Simulation summary

Q: What does r2SCAN give for ordered KNa0.5Li0.5ZnSe2 in C222, no. 21?
A: The calculated smallest direct gap is 2.131 eV.

Task: estimate the SevenNet-l3i5 (machine-learned potential) result for Ir5Pt3 in P4/mmm (remark: without LO-TO splitting).
Answer: top optical phonon 175 cm-1

Task: estimate the WC result for La6AsPSe4 in C2/m, no. 12 (remark: doubtful: it includes the strain energy of another functional's geometry).
Answer: energy of formation -1.94 eV/atom

Task: estimate the optPBE-vdW result for SnNi6Sb in P-6m2, no. 187.
Answer: density of states within about 0.4 eV of the Fermi level 0.852 states/eV per atom, shear modulus (Hill average) 57.85 GPa, Young's modulus (Hill average) 154.6 GPa, highest zone-centre vibration of the computed cell 245.8 cm⁻¹, energy of mixing from Ni3Sn and Ni3Sb in the P63/mmc structure -3.119 meV/atom and Poisson's ratio (Hill average) 0.336

Task: estimate the r2SCAN result for MoBiN3 in Cmcm, no. 63 (-3% biaxial strain in the (001) plane).
Answer: volume 13.9 Å³/atom

Task: estimate the LDA result for WCrSb4 in I422, no. 97.
Answer: net moment 0.36 μB/atom

Q: What does HSE06 give for TiGeSi in C2/c, no. 15 (remark: doubtful: it includes the strain energy of another functional's geometry)?
A: The energy of formation is -0.49 eV/atom.

Task: estimate the PBEsol result for Ti6N in P-31m, no. 162.
Answer: density of states within about 0.2 eV of the Fermi level 0.883 states/eV per atom, shear modulus (Hill average) 68.86 GPa, Young's modulus (Hill average) 177.6 GPa, elastic constant C11 239.7 GPa, elastic constant C12 91.44 GPa and elastic constant C13 88.18 GPa

Task: estimate the HSE06 result for Ga2CoSe4 in I-42m, no. 121 (-1.5% biaxial strain in the (001) plane).
Answer: strain normal to the (001) plane 1.329 %

Q: What does LDA give for KScS2 in P-3m1?
A: The elastic constant C33 is 127.6 GPa, the elastic constant C44 is 32.77 GPa, the Poisson's ratio (Hill average) is 0.259, the longitudinal speed of sound in a polycrystal is 6.205 km/s, the transverse speed of sound in a polycrystal is 3.540 km/s and the elastic Debye temperature is 420.4 K.

Q: What does PBEsol give for Ga3Zn2Ca in P6/mmm, no. 191?
A: The lowest optical phonon at the zone centre (negative if imaginary) is 33.95 cm⁻¹.

Q: What does PBEsol give for magnesium cyanamide in R-3m, no. 166 (-1.6% uniaxial strain along [11-20])?
A: The volume is 10.7 Å³/atom.